Compound; Case; Method; Remark; Shortest distance from Ta to N [Å]; Mean change in the bond vectors far from the dopants [Å]
substrate-free Hf₀.₅Zr₀.₅O₂ film with a thickness of 6 cation layers, cut parallel to the (100) plane of the polar Pca21 crystal; polar axis c, Hf and Zr in alternate planes, 1×2 cell, bare, doped with 1 Ta for Hf and 1 N for O per 51 Å² cell, dopants in the second cation layer at the face with the lower vacuum level before doping; r2SCAN+rVV10; "not checked against measurements; the doped film is only metastable"; 1.94; 0.01